Ti on Ga's site in ZnInGaO4 (R3m) was studied in DD-RSH-CAM (remark: a further charge may be stable; this method missed its lab check), where its max. stable charge state q equals 1 e and its q$_{min}$ (lowest stable charge state) equals 0.00 e.